[GGA-PBEsol] BaAlBSnO6 (space group R3) (remark: doubtful): m_h* (harmonic average over directions) = 3.903 m_0
[WC] In3Ga2AsP4 (space group R3m) (remark: doubtful: it includes the strain energy of another functional's geometry): formation energy from the elements = -0.23 eV atom⁻¹